Calculated properties

Q: What does ωB97X-D3(BJ) give for the transition state for gas-phase oxidative addition of SiHCl3 to RhCl(CO) to give RhH(SiCl3)Cl(CO) (triplet path, step 2 of 2)?
A: The imaginary frequency magnitude is 370 cm⁻¹, the Hirshfeld partial charge summed over the first reactant's atoms is 0.09 e and the integrated spin density on the atoms of reactant 1 is 1.58.

Q: What does ωB97X-D3(BJ) give for the transition state of the gas-phase ligand exchange Rh(acac)(cod) + SiCl4 → Rh(cod)Cl + SiCl3OC(CH3)(CHC(CH3)(O)) (singlet path, step 2 of 2; acac: acetylacetonate, cod: 1,5-cyclooctadiene)?
A: The imaginary frequency magnitude is 75 cm⁻¹ and the Hirshfeld partial charge summed over the first reactant's atoms is 0.27 e.

Task: estimate the ωB97X-D3(BJ) result for the transition state for the gas-phase abstraction reaction GeH4 + NH2 → GeH3 + NH3 (doublet path).
Answer: imaginary frequency magnitude 517 cm⁻¹, Hirshfeld partial charge summed over the first reactant's atoms 0.04 e and integrated spin density on the atoms of reactant 1 0.26

Q: What does ωB97X-D3(BJ) give for the transition state of the gas-phase oxidative addition Pt(acac)2 + CH4 → PtH(acac)2(CH3) (singlet path, step 2 of 2; acac: acetylacetonate)?
A: The imaginary frequency magnitude is 717 cm⁻¹ and the Hirshfeld partial charge summed over the first reactant's atoms is -0.06 e.

Q: What does ωB97X-D3(BJ) give for the transition state of the gas-phase protolysis Ni(CH2CHCH2)Cp + CH3C(O)OH → Ni(CH2CHCH2)(CH3C(O)O) + CpH (singlet path)?
A: The imaginary frequency magnitude is 1492 cm⁻¹ and the Hirshfeld partial charge summed over the first reactant's atoms is 0.07 e.

Q: What does ωB97X-D3(BJ) give for the TS for the homogeneous vapor-phase exchange of ligands that converts SiBr4 and Ga(CH3)3 into SiBr3CH3 and Ga(CH3)2Br (singlet path)?
A: The imaginary frequency magnitude is 206 cm⁻¹ and the Hirshfeld partial charge summed over the first reactant's atoms is -0.01 e.

Task: estimate the ωB97X-D3(BJ) result for the transition state for gas-phase oxidative addition of SiH2Cl2 to RuH2(PF3)3 to give RuH2(SiH2Cl)Cl(PF3)3 (singlet path).
Answer: imaginary frequency magnitude 94 cm⁻¹, bond length d_H–Si of the additional bond between the two reacting species 1.98 Å, Mayer bond order for the additional inter-reactant H-Si bond 0.24 and Hirshfeld partial charge summed over the first reactant's atoms 0.09 e

Task: estimate the ωB97X-V result for the saddle point for the gas-phase WCl6 + CH3SH → W(CH3S)Cl5 + HCl protonolysis reaction (singlet path).
Answer: imaginary frequency magnitude 507 cm⁻¹ and Hirshfeld partial charge summed over the first reactant's atoms -0.09 e